Simulation summary

YAu8Al4 (space group I4/mmm) was studied in r2SCAN (remark: metallic, and in good metals electrons carry most of the heat), where its K/G equals 3.62, its longitudinal acoustic velocity equals 3.52 km s⁻¹, its transverse sound velocity equals 1.58 km s⁻¹, its v_m equals 1.78 km s⁻¹, its characteristic Debye temperature Θ equals 204 K and its glass limit of κ_lat equals 0.55 W/(m·K).